Computed values

Formula & Symmetry & Case & Method & Result \\
\hline
In₄PAs₂Sb & P4̄m2 & neutral Va_P center, supercell of 32 atoms & r2SCAN meta-GGA & calculated HOMO-LUMO gap 0.000 eV \\
In5Ga2P6As & P1 & - & r2SCAN meta-GGA & length of lattice vector a 4.102 angstrom; unit-cell edge length b 7.089 angstrom; lattice constant c 12.36 angstrom \\